First-principles data

According to HSE06 on r2SCAN+rVV10 geometries, Zn and Zr co-doped wurtzite AlN (8.33% and 8.33% of cation sites, respectively) ((0001) film at -3% biaxial strain, one quasi-random Al40Zn4Zr4N48 cell, lowest unconstrained path found for polarization reversal in 48 formula units) (remark: not checked against measurements) has a ΔE<sub>sw</sub> (switching barrier) of 92.2 meV per formula unit. According to r2SCAN, ZrO<sub>2</sub> (polar orthorhombic, No. 29) doped with Zn and Mo on 6.25% and 6.25% of the cation sites respectively (stress-free, one quasi-random Zr28Zn2Mo2O64 cell, lowest unconstrained path found for polarization reversal in 32 formula units) (remark: not checked against measurements; the saddle is unconfirmed; its saddle is one of uniform reversal) has a ΔE<sub>sw</sub> (switching barrier) of 3.1 meV per formula unit. At the r2SCAN level, Pca2₁ Hf<sub>0.5</sub>Zr<sub>0.5</sub>O<sub>2</sub> with 6.25% Sn on the cation sites ((111) film at 0% biaxial strain, one quasi-random Hf15Zr15Sn2O64 cell, uniform polarization reversal through the tetragonal structure) (remark: not checked against measurements) shows a ΔE<sub>sw</sub> (switching barrier) of 58.3 meV per formula unit, a relative energy of the reversed state (initial state = 0, dopants not redistributed) of 1.5 meV per formula unit and a switched charge density along c divided by two (P<sub>s</sub>) of 49.7 μC/cm². At the r2SCAN+rVV10 level, Na and Al co-doped wurtzite ZnO (4.17% and 4.17% of cation sites, respectively) (stress-free, one quasi-random Zn44Na2Al2O48 cell, uniform polarization reversal through the layered hexagonal structure) (remark: not checked against measurements) shows a ΔE<sub>sw</sub> (switching barrier) of 95.5 meV per formula unit, a relative energy of the reversed state (initial state = 0, dopants not redistributed) of 1.4 meV per formula unit and a switched charge density along c divided by two (P<sub>s</sub>) of 85.1 μC/cm². According to LDA, wurtzite Al0.75Sc0.25N with Zr on 6.25% of the cation sites and compensating vacancies on 2.08% of the cation sites ((0001) film at +1% biaxial strain, one quasi-random Al32Sc12Zr3N48 cell, lowest unconstrained path found for polarization reversal in 48 formula units) (remark: not checked against measurements) has a ΔE<sub>sw</sub> (switching barrier) of 42.0 meV per formula unit. At the r2SCAN level, Be and Ge co-doped wurtzite GaN (12.5% and 12.5% of cation sites, respectively) (stress-free, one quasi-random Ga36Be6Ge6N48 cell, lowest unconstrained path found for polarization reversal in 48 formula units) (remark: not checked against measurements) shows a ΔE<sub>sw</sub> (switching barrier) of 95.4 meV per formula unit. At the r2SCAN+rVV10 level, Pca2₁ ZrO<sub>2</sub> with 6.25% Ce on the cation sites ((001) film at +3% biaxial strain, one quasi-random Zr30Ce2O64 cell, uniform polarization reversal with the polar and spacer layers swapping roles) (remark: not checked against measurements; the path passes a structure below both polar states) shows a ΔE<sub>sw</sub> (switching barrier) of 6.6 meV per formula unit. At the HSE06 on r2SCAN+rVV10 geometries level, Li and Si co-doped wurtzite AlN (4.17% and 8.33% of cation sites, respectively) (stress-free, one quasi-random Al42Si4Li2N48 cell, lowest unconstrained path found for polarization reversal in 48 formula units) (remark: not checked against measurements) shows a ΔE<sub>sw</sub> (switching barrier) of 82.9 meV per formula unit. At the r2SCAN+rVV10 level, wurtzite AlN with Y on 33.3% of the cation sites ((0001) film at +1% biaxial strain, one quasi-random Al32Y16N48 cell, lowest unconstrained path found for polarization reversal in 48 formula units) (remark: not checked against measurements) shows a ΔE<sub>sw</sub> (switching barrier) of 29.7 meV per formula unit. At the r2SCAN+rVV10 level, gallium-doped Hf<sub>0.25</sub>Zr<sub>0.75</sub>O<sub>2</sub> in the polar Pca2_1 phase, Ga on 6.25% of cation sites with compensating V_O on 1.56% of O sites (stress-free, one quasi-random Zr23Hf7Ga2O63 cell, uniform polarization reversal with oxygen crossing the cation planes, through Pbcm) (remark: not checked against measurements) shows a ΔE<sub>sw</sub> (switching barrier) of 130.4 meV per formula unit, a relative energy of the reversed state (initial state = 0, dopants not redistributed) of 8.2 meV per formula unit and a switched charge density along c divided by two (P<sub>s</sub>) of 71.8 μC/cm². According to HSE06 on r2SCAN+rVV10 geometries, wurtzite ZnO with 25% Be on the cation sublattice ((0001) film at +3% biaxial strain, one quasi-random Zn36Be12O48 cell, lowest unconstrained path found for polarization reversal in 48 formula units) (remark: not checked against measurements) has a ΔE<sub>sw</sub> (switching barrier) of 35.9 meV per formula unit. At the r2SCAN level, anion-doped polar o-ZrO<sub>2</sub> with 3.12% of the anion sites occupied by N and 1.56% of the O sites vacant as charge compensation ((111) film at -2% biaxial strain, Zr32O61N2 cell, uniform polarization reversal with the polar and spacer layers swapping roles) (remark: not checked against measurements) shows a ΔE<sub>sw</sub> (switching barrier) of 47.8 meV per formula unit, a relative energy of the reversed state (initial state = 0, dopants not redistributed) of 42.0 meV per formula unit and a switched charge density along c divided by two (P<sub>s</sub>) of 51.2 μC/cm². According to r2SCAN+rVV10, wurtzite GaN with Cr on 8.33% of the cation sites (stress-free, one quasi-random Ga44Cr4N48 cell, lowest unconstrained path found for polarization reversal in 48 formula units) (remark: not checked against measurements) has a ΔE<sub>sw</sub> (switching barrier) of 111.4 meV per formula unit. According to LDA, wurtzite GaN with 16.7% In on the cation sublattice ((0001) film at -2% biaxial strain, one quasi-random Ga40In8N48 cell, uniform polarization reversal through the layered hexagonal structure) (remark: not checked against measurements) has a ΔE<sub>sw</sub> (switching barrier) of 648.0 meV per formula unit, a relative energy of the reversed state (initial state = 0, dopants not redistributed) of 0.2 meV per formula unit and a switched charge density along c divided by two (P<sub>s</sub>) of 140.1 μC/cm². At the r2SCAN+rVV10 level, lanthanum-doped ZrO<sub>2</sub> in the polar Pca2_1 phase, La on 6.25% of cation sites with compensating V_O on 1.56% of O sites ((001) film at -3% biaxial strain, one quasi-random Zr30La2O63 cell, uniform polarization reversal with the polar and spacer layers swapping roles) (remark: not checked against measurements) shows a ΔE<sub>sw</sub> (switching barrier) of 54.5 meV per formula unit, a relative energy of the reversed state (initial state = 0, dopants not redistributed) of 47.4 meV per formula unit and a switched charge density along c divided by two (P<sub>s</sub>) of 58.3 μC/cm². At the PBEsol level, Mg and Ge co-doped wurtzite AlN (4.17% and 4.17% of cation sites, respectively) (stress-free, one quasi-random Al44Mg2Ge2N48 cell, lowest unconstrained path found for polarization reversal in 48 formula units) (remark: not checked against measurements) shows a ΔE<sub>sw</sub> (switching barrier) of 88.8 meV per formula unit. According to HSE06 on r2SCAN+rVV10 geometries, polar orthorhombic (Pca21) HfO2 with Sn on 6.25% of the cation sites ((111) film at 0% biaxial strain, one quasi-random Hf30Sn2O64 cell, uniform polarization reversal with the polar and spacer layers swapping roles) (remark: not checked against measurements; may be too low, as this method's own top may lie elsewhere) has a ΔE<sub>sw</sub> (switching barrier) of 37.0 meV per formula unit. At the r2SCAN level, chromium-doped Hf<sub>0.5</sub>Zr<sub>0.5</sub>O<sub>2</sub> in the polar Pca2_1 phase, Cr on 12.5% of cation sites with compensating V_O on 3.12% of O sites (stress-free, one quasi-random Hf14Zr14Cr4O62 cell, uniform polarization reversal with oxygen crossing the cation planes, through Pbcm) (remark: not checked against measurements) shows a ΔE<sub>sw</sub> (switching barrier) of 195.7 meV per formula unit, a relative energy of the reversed state (initial state = 0, dopants not redistributed) of 23.8 meV per formula unit and a switched charge density along c divided by two (P<sub>s</sub>) of 79.2 μC/cm². According to r2SCAN+rVV10, gadolinium-doped HfO<sub>2</sub> in the polar Pca2_1 phase, Gd on 6.25% of cation sites with compensating V_O on 1.56% of O sites ((001) film at 0% biaxial strain, one quasi-random Hf30Gd2O63 cell, uniform polarization reversal through the tetragonal structure) (remark: not checked against measurements) has a ΔE<sub>sw</sub> (switching barrier) of 73.8 meV per formula unit, a relative energy of the reversed state (initial state = 0, dopants not redistributed) of 23.9 meV per formula unit and a switched charge density along c divided by two (P<sub>s</sub>) of 49.0 μC/cm². At the HSE06 on r2SCAN+rVV10 geometries level, zinc-doped ZrO<sub>2</sub> in the polar Pca2_1 phase, Zn on 3.12% of cation sites with compensating V_O on 1.56% of O sites ((001) film at -2% biaxial strain, one quasi-random Zr31ZnO63 cell, uniform polarization reversal through the tetragonal structure) (remark: not checked against measurements) shows a ΔE<sub>sw</sub> (switching barrier) of 30.7 meV per formula unit. According to HSE06 on r2SCAN+rVV10 geometries, wurtzite GaN with Li on 2.08% of the cation sites and Hf on 4.17% of the cation sites (stress-free, one quasi-random Ga45Hf2LiN48 cell, uniform polarization reversal through the layered hexagonal structure) (remark: not checked against measurements) has a ΔE<sub>sw</sub> (switching barrier) of 414.3 meV per formula unit. At the r2SCAN+rVV10 level, polar orthorhombic (Pca21) HfO2 with Eu on 6.25% of the cation sites and compensating vacancies on 1.56% of the O sites (stress-free, one quasi-random Hf30Eu2O63 cell, lowest unconstrained path found for polarization reversal in 32 formula units) (remark: not checked against measurements) shows a ΔE<sub>sw</sub> (switching barrier) of 48.7 meV per formula unit. According to LDA, Pca2₁ Hf<sub>0.5</sub>Zr<sub>0.5</sub>O<sub>2</sub> with 6.25% Ce on the cation sites ((001) film at +3% biaxial strain, one quasi-random Hf15Zr15Ce2O64 cell, uniform polarization reversal with oxygen crossing the cation planes, through Pbcm) (remark: not checked against measurements) has a ΔE<sub>sw</sub> (switching barrier) of 139.8 meV per formula unit, a relative energy of the reversed state (initial state = 0, dopants not redistributed) of 0.1 meV per formula unit and a switched charge density along c divided by two (P<sub>s</sub>) of 71.2 μC/cm². According to PBEsol, polar orthorhombic (Pca21) HfO2 with Sr on 6.25% of the cation sites and compensating vacancies on 3.12% of the O sites ((111) film at -2% biaxial strain, one quasi-random Hf30Sr2O62 cell, uniform polarization reversal with oxygen crossing the cation planes, through Pbcm) (remark: not checked against measurements) has a ΔE<sub>sw</sub> (switching barrier) of 131.3 meV per formula unit, a relative energy of the reversed state (initial state = 0, dopants not redistributed) of 1.0 meV per formula unit and a switched charge density along c divided by two (P<sub>s</sub>) of 63.1 μC/cm².